1. U2As (P21/m): r2SCAN local magnetic moment on As -0.06 μB
2. GaRb2BS4 (Fddd): r2SCAN+rVV10 E_f -1.08 eV/atom